Calculated properties

[r2SCAN] a-InGaZnO4 obtained at a quenching rate of 270 K ps⁻¹, In atom (bonded to 4 O; 3.66 Å from the defect) at an O vacancy (charge +2; the missing O was bonded to 1 In, 1 Ga and 1 Zn; nearest metals In at 1.9 Å, Zn at 2.0 Å, Ga at 2.5 Å, Ga at 3.1 Å and Ga at 3.3 Å) (remark: not checked against measurements; a learned potential made the glass; without the cell's charged background, about 0.2 eV higher per unit of positive charge; with the core hole its sign may differ): initial-state In 1s binding energy relative to the average for indium in the defect-free film = 0.24 eV, initial-state In 1s core-level binding energy shift relative to the same atom in the defect-free structure = 0.04 eV